We ran DFT (r2SCAN) on Pd$_5$Hf$_4$Ca (P4/mmm) and found that its ε″ (interband, 0.5 eV) is 101, its ε″ (interband, 0.75 eV) is 55, its ε″ (interband, 1 eV) is 26, its ε″ (interband, 1.25 eV) is 19, its ε″ (interband, 1.5 eV) is 12 and its ε″ (interband, 2 eV) is 7.4.